Calculated properties

Q: What does RPA, on RPBE's structures give for the (112) surface plane of calcium palladium silicide (CaPd2Si2) in I4/mmm, #139 (sites: 1)?
A: The ΔE_O* (RPA) is -0.86 eV.